DFT-r2SCAN run on rhombohedral UB2N (R-3m, No. 166) finished: heat of formation = -0.82 eV atom⁻¹
r2SCAN+rVV10 run on Sr(OH)F (P3m1) finished: heat of formation = -2.74 eV atom⁻¹
DFT-r2SCAN run on trigonal cuprous chloride (P-3, No. 147) finished: heat of formation = -0.57 eV atom⁻¹; vs measured: CuCl (F-43m): formation enthalpy = -0.711 eV/atom
DFT-PBE run on orthorhombic SmBaAgSe3 (Cmcm, No. 63) finished: heat of formation = -1.57 eV atom⁻¹
DFT-r2SCAN run on TlYI4 (P4/mmm) finished: heat of formation = -1.10 eV atom⁻¹
r2SCAN+rVV10 run on tetragonal NbTl2CsS4 (I-42m, No. 121) finished: heat of formation = -1.00 eV atom⁻¹
DFT-r2SCAN run on monoclinic digallium tritelluride (Cc, No. 9) finished: heat of formation = -0.40 eV atom⁻¹; vs measured: Ga2Te3 (α, F-43m): formation enthalpy = -239 kJ/mol, or -0.495 eV/atom
DFT-r2SCAN run on tetragonal Al6PtMo (P4/nmm, No. 129) finished: heat of formation = -0.36 eV atom⁻¹
r2SCAN+U+rVV10 run on monoclinic W4MnI14 (Cm, No. 8) finished: heat of formation = -0.26 eV atom⁻¹
r2SCAN+rVV10 run on Cs3Lu2Zn2Cl13 (C2) finished: heat of formation = -2.23 eV atom⁻¹
r2SCAN+rVV10 run on KSbS2 (Cc) finished: heat of formation = -0.84 eV atom⁻¹
r2SCAN+rVV10 run on K2Ti6O13 (Cm) finished: heat of formation = -3.20 eV atom⁻¹
DFT-r2SCAN run on tetragonal Be4CdTe5 (I-4, No. 82) finished: heat of formation = -0.46 eV atom⁻¹
DFT-r2SCAN run on tetragonal EuGeN (P4/nmm, No. 129) finished: heat of formation = -0.81 eV atom⁻¹
DFT-PBE run on tetragonal Al2BaSi2 (I4/mmm, No. 139) finished: heat of formation = -0.30 eV atom⁻¹
DFT-r2SCAN run on orthorhombic lead metasilicate (Pna2_1, No. 33) finished: heat of formation = -2.35 eV atom⁻¹; vs measured: PbSiO3 (alamosite, P2/c): formation enthalpy = -273.83 kcal/mol, or -2.3749 eV/atom